{"formula": "magnesium cadmium telluride MgCdTe2", "sg": "I-42d", "case": "bands: hse06, direction: fastest, kelvin: 300, field: 100, length: 50", "xc": "ensemble Monte Carlo (on r2SCAN's valleys corrected by HSE06)", "average electron velocity over the first 50 nm at 100 kV/cm [10⁷ cm/s]": 2.91, "Monte Carlo electron mobility along the field [cm2/V·s]": 610}